First-principles data

Compound	Symmetry	Case	Theory	Remark	Computed bandgap [eV]	experiment
Ti3Co3Si2Ge	P-6	-	MS2	-	0.00	-
rhombohedral BaCaF2Br2	R3m	-	PBE+D3	-	5.01	-
orthorhombic ordered Hf0.25Ti0.75O2	C222	[100] axis strained uniaxially by +0.75%	LDA	-	2.21	-
β-Nb2N	P-31m	-1.2% biaxial strain in the (0001) plane	PBEsol	-	0.00	unstrained Nb2N (hexagonal, P63/mmc): band gap = 0 eV (a metal, no gap)
Zr2TiMoS8	P2/m	+1% uniaxial strain along [100]	rev-vdW-DF2	-	0.00	-
rhombohedral Bi2RuFeO6	R3	biaxially strained by -4.5% in the (0001) plane, cell otherwise fixed	PBE	-	0.00	-
hexagonal AuGa3	P6_3/mmc	-	PBEsol	-	0.00	-
trigonal ordered ZnSe0.5S0.5	P3m1	P3m1 ordered phase, 25% dissimilar pairs	PBE+D4	-	1.51	-
monoclinic Li3CuB4C4	P2/m	[001] axis strained uniaxially by +1.5%	PBEsol	doubtful: the gap is so narrow that the bands may be crossed or inverted	0.11	-
α-SnO	P4/nmm	-1.5% biaxial strain in the (001) plane	LDA	-	0.00	unstrained SnO (P4/nmm): band gap = 0.7 eV (indirect, approximate)
cubic Cs2InScBr6	Fm-3m	-	HSE06	-	3.02	-
SrBiSe2F	-	2D form, using the SrBiS2F cell parameters	HSE06@PBE	-	1.13	-